With DFT-r2SCAN, we obtain for Mg<sub>2</sub>Zr<sub>3</sub>Pd<sub>3</sub> [P6<sub>3</sub>/mcm] a DOS at E<sub>F</sub> of 1.02 per eV per atom.

Calculations on Cu2CoFe3(PO4)6 [P1] with r²SCAN+U yield a P 3p electron count per atom (filled states) of 1.0, a P 3p-band center vs. E<sub>F</sub> (occupied states) of -5.17 eV, an O 2p electron count per atom (filled states) of 5.1 and an O 2p-band center vs. E<sub>F</sub> (occupied states) of -3.03 eV.